monoclinic Mg$_{4}$RuRhIrAu [#10] | SCAN (remark: doubtful: it includes the strain energy of another functional's geometry) | E$_{mix}$ (ref. Mg$_{4}$Rh$_{2}$IrAu and Mg$_{4}$Ru$_{2}$IrAu, both R$\bar{3}$m): 2.642 meV atom⁻¹